| Crystal | System | Method | Remark | Log10 of the rate constant of crossing the barrier in s⁻¹ (from the adsorbed state, 100 °C) | Log10 of the rate constant of crossing the barrier in s⁻¹ (from the adsorbed state, 200 °C) | Log10 of the rate constant of crossing the barrier in s⁻¹ (from the adsorbed state, 300 °C) | Log10 of the rate constant of crossing the barrier in s⁻¹ (from the adsorbed state, 400 °C) |
|---|---|---|---|---|---|---|---|
| hydroxylated α-cristobalite SiO2(101) (single silanols, 4.9 OH/nm²) | reaction O-InMe2* + H → O-InMe* + CH4 (ligand's removal by a hydrogen atom; following O-H* + InMe3 → O-InMe2* + CH4; the grafted In is bonded to one O and one OH of the surface), cell area 1.63 nm² | transition-state theory on HSE06-D3(BJ)//r2SCAN+rVV10 with a CCSD(T) cluster correction | not checked against measurements; a lower path may exist; an electron probably moves, or a bond changes, on adsorption; the surface has already gained unpaired spins; this method's largest rise lies between other states | 10.6 | 11.0 | 11.2 | 11.4 |